Simulation summary

HISS predicts that RhCu₃Al₆ [No. 156] has a density of states within about 0.4 eV of the Fermi energy of 0.145 states/eV per atom.
GGA-PBEsol predicts that a neutral Al-on-Ti antisite in TiRhCuAl [F-43m] (32-atom cell) has a density of states within about 0.4 eV of the Fermi energy of 0.637 states/eV per atom.
r²SCAN gives Mg4AuCu2Al [C2/m] a density of states within about 0.4 eV of the Fermi energy of 0.274 states/eV per atom.
vdW-DF-C09 gives neutral interstitial Ge in Y₂Ni₄SnGe₃ [No. 115] (30 atoms per supercell) a density of states within about 0.4 eV of the Fermi energy of 0.541 states/eV per atom.
GGA-PBEsol gives neutral interstitial As in In₄GaAsSb₄ [No. 160] (30 atoms per supercell) (remark: doubtful: a missing or small moment may come from starting with too little spin, or none) a density of states within about 0.4 eV of the Fermi energy of 0.140 states/eV per atom.
GGA-PBEsol gives Fe2Pd4Ni5 [C2/m] a density of states within about 0.4 eV of the Fermi energy of 1.030 states/eV per atom, a near-E_F spin polarization of -50.74 % and a largest on-site spin moment of 2.935 μB.
r²SCAN gives La incorporated on the Ba sublattice (site 1 of 3) in Ba₆Ga₂O [No. 14] (substitution level 1/24) a density of states within about 0.4 eV of the Fermi energy of 0.855 states/eV per atom.
GGA-PBEsol predicts that a neutral W monovacancy (next to 8 W) in W₇Mo [No. 229] (32 atoms per supercell) has a density of states within about 0.4 eV of the Fermi energy of 0.485 states/eV per atom.
mBEEF predicts that NbAlF₅ [No. 12] (remark: doubtful: the average over energy may be far from the value at the Fermi level itself, and can even change the other way) has a density of states within about 0.4 eV of the Fermi energy of 0.749 states/eV per atom.
GGA-PBEsol gives Sc₃NbO [No. 166] a density of states within about 0.4 eV of the Fermi energy of 1.054 states/eV per atom.
GGA-PBEsol gives NbRu₆Al₅ [No. 71] a density of states within about 0.4 eV of the Fermi energy of 0.663 states/eV per atom, a G_Hill of 113.1 GPa, an E_Hill of 291.4 GPa, a ν (Hill average) of 0.288, a longitudinal wave speed c_L in a polycrystal of 6.682 km/s and a polycrystalline transverse sound velocity of 3.648 km/s.
r2SCAN+rVV10 predicts that Mg substituting for Ag in Y2CrAgC [P4/mmm] (1 in 6) has a density of states within about 0.4 eV of the Fermi energy of 0.405 states/eV per atom, a near-E_F spin polarization of -6.89 %, a total magnetization of the cell of 15.08 μB and a largest on-site spin moment of 2.478 μB.